Computed values

Within DFT (r2SCAN), cubic CHfN$_{3}$Ti$_{3}$ (Pm-3m) is found to have an interband part of Im ε(ω) at a photon energy of 0.5 eV of 56, an interband part of Im ε(ω) at a photon energy of 0.75 eV of 14, an interband part of Im ε(ω) at a photon energy of 1 eV of 7.6, an interband part of Im ε(ω) at a photon energy of 1.25 eV of 5.3, an interband part of Im ε(ω) at a photon energy of 1.5 eV of 4.5 and an interband part of Im ε(ω) at a photon energy of 2 eV of 4.3. monoclinic CoGaSc$_{4}$ (C2/c) was studied in DFT (r2SCAN), where its ΔE$_{f}$ equals -0.31 eV atom⁻¹. orthorhombic Ba$_{2}$Mn$_{4}$O$_{11}$Tb$_{2}$ (Ibam) was studied in r2SCAN+U, where its oxygen 2p occupation number per atom equals 5.1 and its centroid of the occupied O 2p PDOS (E$_{VBM}$ = 0) equals -3.13 eV. BaLa2Te3 (Immm) was studied in hybrid DFT (HSE06), where its calculated band gap E$_{g}$ equals 0.00 eV. monoclinic C$_{4}$H$_{12}$Cl$_{4}$S$_{2}$Zr (Cc) was studied in r2SCAN+rVV10, where its zirconium electric field gradient (V$_{zz}$) equals 6.13 ×10²¹ V/m², its Zr quadrupolar asymmetry parameter η$_{Q}$ equals 0.43, its Zr quadrupolar coupling constant C$_{Q}$ (absolute value) equals 26.1 MHz and its highest zero-field quadrupole resonance frequency of the Zr nuclei equals 7.56 MHz. Within DFT (r2SCAN), Tl2Mn2TiSe4 (C2/m) is found to have a b-axis hole effective mass of 0.90 mₑ and a hole mass 24° off [101] of 8.2 mₑ. Within r2SCAN+rVV10 shifted to the HSE06 gap, orthorhombic Br$_{7}$Cl$_{5}$Sr$_{6}$ (Amm2) is found to have an optical absorption edge at 1 μm⁻¹ (direct transitions only) of 6.18 eV, a calculated blueshift of the absorption onset from the bandgap of 0.28 eV, an optical absorption edge at 10 μm⁻¹ (direct transitions only) of 6.89 eV, an α$_{dir}$(589 nm) of 0.00 per μm and an ideal PCE at 0.5 μm absorber thickness (direct transitions only) of 0.0 %. Within r2SCAN+rVV10, tetragonal ClCsLi$_{2}$Te (I4mm) is found to have a volume per atom of 28.5 Å³ per atom. Within DFT (r2SCAN), tetragonal SbTi$_{3}$ (I4/mcm) is found to have a largest sphere-integrated spin magnetic moment of 0.28 μ_B and an energy by which the best altermagnetic configuration is favored over the best non-altermagnetic one of -2.1 meV per magnetic atom. Within hybrid DFT (HSE06), orthorhombic AlGaP$_{2}$S$_{8}$ (P222) is found to have a calculated minimum direct band gap of 3.82 eV and a calculated band gap including spin-orbit coupling of 3.71 eV. Within DFT (r2SCAN), tetragonal Ag$_{2}$PdZn$_{3}$ (P4/mmm) is found to have a partial DOS of Pd 4d states at E$_{F}$ per eV and Pd atom of 0.23, a partial DOS of Ag 4d states at E$_{F}$ per eV and Ag atom of 0.038 and a partial DOS of Zn 3d states at E$_{F}$ per eV and Zn atom of 0.005. orthorhombic Au$_{3}$SiY$_{4}$ (Pmm2) was studied in DFT (r2SCAN), where its average atomic basin volume of yttrium from Bader analysis equals 16.2 Å3, its average atomic basin volume of gold from Bader analysis equals 31.9 Å3 and its average atomic basin volume of silicon from Bader analysis equals 28.9 Å3. Sr2Ni3PtSn4 (P-4m2) was studied in DFT (r2SCAN), where its calculated band gap E$_{g}$ equals 0.00 eV. tetragonal Al$_{4}$CdMnSe$_{8}$ (P-4) was studied in r2SCAN+rVV10, where its in-plane (ab) hole effective mass equals 3.3 mₑ and its c-axis hole mass m$_{h}$,c equals 2.1 mₑ. trigonal Br$_{6}$Cd$_{2}$Co (P-31m) was studied in r2SCAN+U+rVV10, where its ΔE$_{f}$ equals -0.92 eV atom⁻¹. Within DFT (r2SCAN), cubic Ga$_{16}$Ru$_{7}$Sc$_{6}$ (Fm-3m) is found to have an intensity reflection coefficient at 450 nm of 38 %, an intensity reflection coefficient at 550 nm of 54 %, an intensity reflection coefficient at 633 nm of 53 % and an intensity reflection coefficient at 650 nm of 53 %. Within r2SCAN+rVV10, monoclinic CeCs$_{2}$Se$_{4}$Th (P2/m) is found to have a shortest Th–Se distance of 2.94 Å, a shortest Ce–Se distance of 3.01 Å and a shortest Cs–Se distance of 3.55 Å. monoclinic Li$_{4}$O$_{6}$SbTl (C2) was studied in DFT (r2SCAN), where its average QTAIM charge of Li equals 0.91 e, its average QTAIM charge of Tl equals 1.56 e, its average QTAIM charge of Sb equals 2.97 e and its average QTAIM charge of O equals -1.36 e. orthorhombic AuS$_{3}$ScSn (Cmcm) was studied in DFT (r2SCAN), where its energy above the convex hull equals 39 meV per atom, its cohesive energy equals 4.34 eV atom⁻¹, its theoretical density equals 5.64 g/cc and its formation energy with SOC equals -1.074 eV atom⁻¹. Within DFT (r2SCAN), monoclinic HfIrZn$_{11}$ (C2/m) is found to have a volume-normalized absorption cross section of a small nanosphere in water (400–700 nm) of 14 μm²/μm³ and a volume-normalized absorption cross section of a small nanosphere in water (700–1350 nm) of 4.4 μm²/μm³. orthorhombic AsCoMn (Pnma) was studied in DFT (r2SCAN), where its fractional change in magnetic moment per fractional change in volume equals 2.25 and its bulk modulus under hydrostatic loading equals 86.1 GPa. cubic AuCuScZn (F-43m) was studied in DFT (r2SCAN), where its shortest Cu–Zn distance equals 2.75 Å, its shortest Sc–Au distance equals 2.75 Å and its shortest Sc–Cu distance equals 2.75 Å. tetragonal Ga$_{2}$Sc$_{5}$Te (I4/mcm) was studied in DFT (r2SCAN), where its average atomic basin volume of scandium from Bader analysis equals 14.4 Å3, its average atomic basin volume of gallium from Bader analysis equals 29.7 Å3 and its average atomic basin volume of tellurium from Bader analysis equals 38.4 Å3. Within r2SCAN+rVV10, orthorhombic B$_{2}$BaH$_{14}$N$_{2}$ (Pnc2) is found to have a B quadrupolar coupling constant C$_{Q}$ (absolute value) of 0.189 MHz, a highest zero-field quadrupole resonance frequency of the B nuclei of 0.109 MHz, a nitrogen electric field gradient (V$_{zz}$) of -7.18 ×10²¹ V/m², a N quadrupolar asymmetry parameter η$_{Q}$ of 0.07, a N quadrupolar coupling constant C$_{Q}$ (absolute value) of 3.55 MHz and a highest zero-field quadrupole resonance frequency of the N nuclei of 2.72 MHz. Within DFT (r2SCAN), CoNi2Cu (P4/mmm) is found to have an elastic shear modulus of 87.0 GPa, a modulus of elasticity of 228 GPa, a Poisson's ratio of 0.31, a theoretical density of 9.25 g/cc, a bulk modulus under hydrostatic loading of 200 GPa and an elastic anisotropy index Aᵁ of 1.7. Within DFT (r2SCAN), monoclinic HfSnTa$_{2}$ (P2$_{1}$/m) is found to have a volume per atom of 20.1 Å³ per atom. trigonal Hf$_{2}$O$_{9}$Sr$_{3}$Ti (P-3m1) was studied in DFT (r2SCAN), where its bulk elastic modulus equals 179 GPa. Within DFT (r2SCAN), trigonal F$_{14}$Hg$_{3}$K$_{6}$ (P3) is found to have a net magnetic moment μ of 0.09 μB per atom. Within DFT (r2SCAN), orthorhombic In$_{3}$Mg$_{6}$Pt (Pnnm) is found to have a worst-axis resistivity scaling figure of merit ρ$_{0}$ × λ of 21.1 ×10⁻¹⁶ Ω m². Within r2SCAN+rVV10, orthorhombic Sb$_{3}$Sn$_{4}$Te (Cmmm) is found to have an elastic shear modulus of 28.1 GPa, a modulus of elasticity of 72.4 GPa, a Poisson's ratio of 0.29, a theoretical density of 6.92 g/cc, a bulk modulus under hydrostatic loading of 57.3 GPa and an elastic anisotropy index Aᵁ of 1.7. tetragonal Al$_{2}$Ir$_{3}$V (P4/mmm) was studied in r2SCAN+SOC, where its V orbital magnetic moment (spin quantization axis along [1 −1 0]) equals 0.018 μ_B and its V orbital magnetic moment (spin quantization axis along [110]) equals 0.016 μ_B. Within DFT (r2SCAN), hexagonal CrFeRh (P-6m2) is found to have a volume per atom of 13.0 Å³ per atom.